W3ReO12 [Im-3m] by r2SCAN → calculated bandgap energy 0.0 eV
Al₃As₂P [P3m1, #156] by GW (G0W0 from PBE) → calculated bandgap energy 2.0 eV
YInZr₂N₄ [Cmmm, #65] by PBEsol → calculated bandgap energy 0.0 eV
La₂FeVS₆ [Fm3̄m, #225] by PW91 → calculated bandgap energy 0.0 eV
ordered Mg₀.₅Zn₀.₅SnO₃ [Cm, #8] by PBE → calculated bandgap energy 1.3 eV
wurtzite zinc(II) selenide by PBE → calculated bandgap energy 1.2 eV [expt.: band gap 2.8 eV (wurtzite)]
Cr₃GaO [Pm3̄m, #221], under an applied pressure of 10 GPa by vdW-DF-cx → calculated bandgap energy 0.0 eV
AlB₃N₃P [Pmm2, #25] by LDA → calculated bandgap energy 0.0 eV
Pb3CdSe4 [C2/m], +3% biaxial strain in the (100) plane by PBEsol → calculated bandgap energy 0.5 eV
NaNbN₂ [R3̄m, #166], (0001) biaxial strain, ε = +3% by r2SCAN → calculated bandgap energy 1.4 eV
Ag₂InSn [P3m1, #156], (0001) biaxial strain, ε = +1.6% by LDA → calculated bandgap energy 0.0 eV
ordered In₀.₆Ga₀.₂Al₀.₂Sb [P1, #1], Cm chemical order, 42% hetero-pairs by mBJ → calculated bandgap energy 0.4 eV
SnHf₃O₈ [P3m1, #156] by HSE06@PBE → calculated bandgap energy 5.5 eV
K₂PtH₄ [I4/mmm, #139], -0.8% [100] uniaxial strain by HSE06@PBE → calculated bandgap energy 3.8 eV
CaAgP [P-62m], +1.5% uniaxial strain along [0001], other dimensions held by AM05 → calculated bandgap energy 0.0 eV
MoSn₂ [P6₂22, #180] by HSE06 (remark: doubtful: the step to a band edge, which was taken from another method's bands, may not hold here) → calculated bandgap energy 0.8 eV
Pb2SSe, sheet by AM05 → calculated bandgap energy 1.4 eV
ordered Ta₀.₅Nb₀.₅Ru₃ [P4/mmm, #123], (001) biaxial strain, ε = +0.8% by LDA → calculated bandgap energy 0.0 eV
BaSrCaMgGe₂O₈ [P3m1, #156], constrained to the BaSrCaMgSi₂O₈ lattice by HSE06@PBE → calculated bandgap energy 5.6 eV
ordered In₀.₄Al₀.₆P₀.₄As₀.₆ [Cm, #8], +2.4% [001] uniaxial strain by HSE06@PBE → calculated bandgap energy 1.6 eV
PbGeSSe [Pmn2₁, #31], strained +4.5% in shear between [001] and [100] by HSE06 → calculated bandgap energy 0.7 eV
ordered Mg₀.₅Zn₀.₅O [R3̄m, #166], uniaxial [112̄0] strain of +1%, laterally clamped by HSE06+D3(BJ) → calculated bandgap energy 4.0 eV [expt.: Mg0.5Zn0.5O (alloy): band gap 4.5 eV (film)]
BaLaGaO₄ [I4mm, #107], +3% [001] uniaxial strain by GW (G0W0 from PBE) → calculated bandgap energy 4.4 eV
Ge5SiN8 [R-3m] by HSE06@PBE → calculated bandgap energy 3.4 eV
Bi2S3, sheet, +6% uniaxial strain along a shortest lattice vector, other dimensions held by HSE06@PBE → calculated bandgap energy 1.3 eV
MgSn₂Cd₂S₅ [Imm2, #44], (010) biaxial strain, ε_∥ = +1.6%, ε_⊥ = 0 by PBEsol → calculated bandgap energy 0.0 eV
ordered In₀.₁₂₅Ga₀.₈₇₅P₀.₆₂₅As₀.₃₇₅ [Cm, #8], +1% [010] uniaxial strain by PBE → calculated bandgap energy 0.8 eV
C, sheet, +4.8% uniaxial strain in its plane, at right angles to a shortest lattice vector, other dimensions held by SCAN (remark: doubtful: so small a gap may close between the k-points) → calculated bandgap energy 0.0 eV
ordered Hf₀.₅Zr₀.₅O₂ [I4₁/a, #88] by PBE0@PBE → calculated bandgap energy 7.0 eV
ordered WS₀.₅SeTe₀.₅ [Cm, #8], strained +2.4% in shear between [001] and [010] by HSE06@PBE → calculated bandgap energy 1.3 eV
In4P3As [Pmm2] by vdW-DF-cx → calculated bandgap energy 0.4 eV
tetragonal Rb₂KScF₆ by HSE06 → calculated bandgap energy 8.8 eV